Co2Pt3 (001) in I4/mmm, top layer Pt, then Co / DFT-r2SCAN / vertical relaxation of surface platinum (negative towards the centre of the slab) -0.02 Å
AgPdBr4 in C2/c / r²SCAN+rVV10 / E_f -0.36 eV atom⁻¹
PtBi2 in Pbca, (001) surface, ending in Bi over Pt / r²SCAN+rVV10 / vertical relaxation of surface bismuth (negative towards the centre of the slab) -0.09 Å
α-lanthanum metaborate, O self-interstitial (O(i)) / DFT-HSE06 (remark: further charges may be stable) / transition level ε(-2/0) measured from the VBM 2.21 eV / transition level ε(-2/0) measured down from the CBM 5.18 eV
CeAg2Ge2 (101) in I4/mmm, top layer Ag, then Ge / DFT-r2SCAN / work function Φ 4.47 eV
C20H14N2O8 in P-1, vacancy on the H sublattice (V(H)), site 2i at 0.38 0.3 0.01 / DFT-HSE06 (remark: further charges may be stable) / transition level ε(-1/0) measured from the VBM 0.83 eV / transition level ε(-1/0) measured down from the CBM 1.46 eV
Fe2AlB2 MAB phase, Zr at infinite dilution / DFT-r2SCAN (remark: it replaces Al) / solution energy at the solubility limit 3.04 eV / relaxation volume ΔV_rel 9.7 Å³ per solute atom / solute magnetic moment -0.2 Bohr magnetons
Ti4Fe5Al (101) in P4/mmm, top layer TiFe, then TiFe and FeAl / DFT-r2SCAN / vertical relaxation of surface titanium (negative towards the centre of the slab) -0.07 Å / vertical relaxation of surface iron (negative towards the centre of the slab) -0.18 Å